First-principles data

compound; symmetry; functional; energy relative to the composition-weighted average of La₅Ta₂O₁₂ and Y₅Ta₂O₁₂ in their C2/m forms [meV atom⁻¹]
monoclinic La₃Y₂Ta₂O₁₂; Cm, monoclinic; HSE06; 26.49